* V_O+H near the SiO2/relaxed Si0.5Ge0.5(001) interface, z = 0.0 Å into amorphous SiO2, with z = 0 at interface 1: r2SCAN meta-GGA (remark: one site in one model; the same calculation in HSE06 missed its lab check) ε(+1/-1) − E_VBM, Si0.5Ge0.5 0.15 eV